## SnHf2STe3Se2 [P1]
rVV10 results
volumetric mass density: 6.395 g cm⁻³
average nearest-neighbour interatomic distance: 2.676 Å
cell length a: 6.631 Å
unit-cell edge length b: 6.719 Å
lattice parameter c: 6.966 Å
average distance d_avg from Se to the 3 nearest atoms: 2.802 Å

## GaIn2BP3Sb [Amm2]
PET-OMat-S (machine-learned potential) results
polycrystalline longitudinal sound velocity: 4.829 km s⁻¹
polycrystalline transverse sound velocity: 2.674 km s⁻¹
θ_D from elastic constants: 312.3 K

## hafnium ruthenium nitride (HfRu3N4) [Pm-3m]
SOGGA results
enthalpy of formation: 0.0 eV per atom

## ZnCaBaCs2Se4 [Cm]
DFT (r2SCAN) results
enthalpy of formation: -1.6 eV per atom